Computed values

compound; functional; distance to the nearest Rh atom (at its lowest site) [Å]; height above the clean surface's outermost atom (at its lowest site) [Å]; Bader charge (at its lowest site) [e]; magnitude of its Hirshfeld spin moment (at its lowest site) [μB]
a single F adatom on Rh(111); PBEsol; 2.22; 1.59; -0.60; 0.00